First-principles data

We ran HSE06 on r²SCAN geometries on 90° Shockley partial dislocation with an C interstitial in cubic elemental silicon (Si) (Fd-3m, #227) (Burgers vector 1/6⟨112⟩, line along ⟨110⟩, glide plane (111), core structure: glide set, with the single-period reconstruction, one defect per 15.4 Å of line) (remark: the same calculation in r2SCAN missed its lab check) and found that its binding energy to the dislocation (positive = attractive) at a Fermi level 0.1 eV above the VBM is 1.89 eV and its binding energy to the dislocation (positive = attractive) at a Fermi level 0.98 eV above the VBM is 2.45 eV.
When O substituting for C at the 30° C-core basal Shockley partial in hexagonal carborundum (SiC) (P63mc, #186) (4H polytype, Burgers vector 1/3⟨1-100⟩, line along ⟨11-20⟩, glide plane (0001), core structure: glide set, with its core atoms paired along the line, one defect per 12.3 Å of line) is calculated with HSE06 on r²SCAN geometries (remark: the same calculation in r2SCAN missed its lab check in Si), the binding energy to the dislocation (positive = attractive) for a mid-gap Fermi level, charge state 0 at the core and +2 in the bulk is 3.39 eV, the defect–dislocation binding energy for q = +1, positive for attraction is 3.70 eV and the defect–dislocation binding energy for q = 0, positive for attraction is 4.69 eV.
We ran HSE06 on r²SCAN geometries on interstitial nickel at the 30° Shockley partial with an arsenic core in cubic gallium monoarsenide (GaAs) (F-43m, #216) (Burgers vector 1/6⟨112⟩, line along ⟨110⟩, glide plane (111), core structure: glide set, with its core atoms paired along the line, one defect per 16.0 Å of line) (remark: the same calculation in r2SCAN missed its lab check in Si; includes the potential of a charged line, which depends on the cell) and found that its binding energy to the dislocation (positive = attractive) for a mid-gap Fermi level, charge state -1 at the core and 0 in the bulk is 0.92 eV.
When interstitial helium atom at the 71° 1/2⟨111⟩ dislocation (mixed character) in cubic molybdenum (Mo) (Im-3m, #229) (Burgers vector 1/2⟨111⟩, line along ⟨111⟩, glide plane (110), one defect per 8.1 Å of line) is calculated with r²SCAN on PBEsol geometries (remark: this method missed its lab check in other metals), the Eb to the dislocation, positive if attractive is 2.20 eV.